DFT (r2SCAN) predicts that MgNi$_3$Rh$_3$P$_4$ (P$\bar{6}$m2) has a mean Bader basin volume (Mg) of 5.5 Å³, a mean Bader basin volume (Ni) of 11.3 Å³, a mean Bader basin volume (Rh) of 14.1 Å³ and a mean Bader basin volume (P) of 14.7 Å³.